| compound | space group | theory | result |
|---|---|---|---|
| YNi2CuGa4 | R-3m | r²SCAN | width of hyperbolic range 0.00 eV; mean interband ε2 from 800 to 2500 nm 34 |
| Mg2SnF6 | P-31m | r²SCAN | energy above hull 66 meV/atom; cohesive energy 4.62 eV/atom; density 3.83 g/cm³; formation energy with spin-orbit coupling -3.288 eV/atom |
| Sn4SeS3 | Pm | r2SCAN+rVV10 | electron mass within layers 0.21 m_e; electron density of states mass 0.48 m_e; effective density of conduction states at 300 K 8.3e+18 per cm³; distance to the next conduction band 0.66 eV; hole mass 0.58 m_e; hole mass within layers 0.39 m_e |
| PdCr2S4 | Fd-3m | r²SCAN | field gradient's asymmetry (S) 0.00; quadrupole coupling size (S) 7.19 MHz; highest NQR line (S) 3.59 MHz |